Calculated properties

pyrite-type PtP2 in Pa-3 by PET-OMAD-S (machine-learned potential) → modulus of rigidity (Hill average) 98.80 GPa, Young's modulus (Voigt–Reuss–Hill average) 248.6 GPa, c11 359.8 GPa, c12 77.03 GPa, c44 77.47 GPa, Poisson's ratio (Hill) 0.258
barium copper boride BaCu2B2 in I4/mmm by MACE-MPA-0 (machine-learned potential) → modulus of rigidity (Hill average) 27.92 GPa, Young's modulus (Voigt–Reuss–Hill average) 73.70 GPa, c11 143.5 GPa, c12 12.11 GPa, c13 49.86 GPa, c33 102.9 GPa
ZrTiOSe in P-6m2 by MACE-MPA-0 (machine-learned potential) → modulus of rigidity (Hill average) 62.62 GPa, Young's modulus (Voigt–Reuss–Hill average) 165.9 GPa, c11 208.4 GPa, c12 114.5 GPa, c13 132.0 GPa, c33 264.4 GPa
BeHg2Zn2S5 in R3m by PET-MAD-S 1.6 (machine-learned potential) → modulus of rigidity (Hill average) 24.62 GPa, Young's modulus (Voigt–Reuss–Hill average) 65.88 GPa, c11 92.60 GPa, c12 50.75 GPa, c13 46.68 GPa, c33 145.7 GPa